Formula	System	Functional	Remark	ΔE_rxn (species adsorbed separately) [eV]
step from cyclo[C(CH(CH3)2)CHCC(CH3)(O)CHCH]* and O* (initial state) to cyclo[C(CH(CH2)(CH3))CHCC(CH3)(O)CHCH]* and OH* (final state) on the Ru(10-15) facet	-	RPBE//rev-vdW-DF2	not checked against measurements	0.03
surface reaction acac(ads) → CH3C(O)CC(CH3)O(ads) + H(ads) on Mo(110)	acac: acetylacetonate	RPBE//rev-vdW-DF2	not checked against measurements	-0.58